First-principles data

r²SCAN+rVV10 run on 15R-zinc(II) sulfide finished: crystallographic density Dx = 4.18 g cm⁻³, formation energy with respect to competing phases = -568 meV/atom, E_coh = 3.35 eV atom⁻¹; vs expt.: ZnS (phase not stated): density = 4.1 g/cm³, cohesive energy = 3.16 eV per atom